Simulation summary

Within r2SCAN-L, Ba2BiSbO2Te3 (#8) is found to have an E_mix (ref. Ba2Bi2O2Te3 and Ba2Sb2O2Te3, both C2/m) of -0.115 meV/atom.